BaLuCuTe3 (space group Cmcm) by HSE06, on r2SCAN+rVV10's cells → HSE06 gap's slope with pressure -65.4 meV per GPa
tetragonal RbLiS (rubidium lithium sulfide) (space group P4/nmm, #129) by HSE06, on r2SCAN's cells → HSE06 gap's slope with pressure 182.3 meV per GPa
trigonal Cs2AgBiI6 (cesium silver bismuth iodide) (space group P-3m1, #164) by HSE06, on r2SCAN+rVV10's cells → HSE06 gap's slope with pressure -219.4 meV per GPa
TlCdI3 (space group R3c) by HSE06, on r2SCAN+rVV10's cells → HSE06 gap's slope with pressure 116.7 meV per GPa
rhombohedral Cs3OCl (space group R-3, #148) by HSE06, on r2SCAN's cells → HSE06 gap's slope with pressure 350.0 meV per GPa
Rb2AgSbCl6 (space group Fm-3m) by HSE06, on r2SCAN+rVV10's cells → HSE06 gap's slope with pressure -83.5 meV per GPa
anti-PbCl2-type Cs2Se by HSE06, on r2SCAN+rVV10's cells → HSE06 gap's slope with pressure 222.6 meV per GPa